First-principles data

DFT (r2SCAN) predicts that cubic NaCs$_{2}$SbF$_{6}$ (Fm$\bar{3}$m) has a cell volume per atom of 19 Å³/atom.